Calculated properties

| Crystal | Symmetry | Case | Theory | Result |
|---|---|---|---|---|
| RbC₈ | P6/mmm | +1% uniaxial strain along [0001] | SevenNet-l3i5 (machine-learned potential) | E(ε) − E(0) 0.131 meV atom⁻¹; uniaxial stress (+ tensile, − compressive) 0.298 GPa |
| ordered Ge₀.₂₅Si₀.₇₅O₂ | C2 | +1.2% uniaxial strain along [010] | SevenNet-l3i5+D3(BJ) (machine-learned potential) | E(ε) − E(0) 0.316 meV atom⁻¹; uniaxial stress (+ tensile, − compressive) 0.598 GPa |
| wurtzite CdS | P6₃mc | +1.5% biaxial strain in the (0001) plane, other dimensions held | SevenNet-0 (machine-learned potential) | E(ε) − E(0) 4.014 meV atom⁻¹; mean biaxial stress (tension positive) 1.560 GPa |
| cubic BaTiO3 | Pm-3m | -3% biaxial strain in the (110) plane | CHGNet 0.3.0 (machine-learned potential) | E(ε) − E(0) 24.20 meV atom⁻¹; mean biaxial stress (tension positive) -10.29 GPa |